Computed values

- Ti2Cl3I3 (space group Pm), +2.25% uniaxial strain along [010]: PBE+D3(BJ) lattice constant a 6.345 Å, lattice constant b 6.066 Å, lattice constant c 6.935 Å, density 4.050 g/cm³, mean distance to the nearest neighbour 2.543 Å, shortest distance from I to its first shell of neighbours 2.740 Å